Computed values

formula & symmetry & case & method & calculated band-gap energy [eV] \\
\hline
Ba2AuSi & R3m & (11-20) surface, 8.9 Å film & DFT-HSE06 & 0.00 \\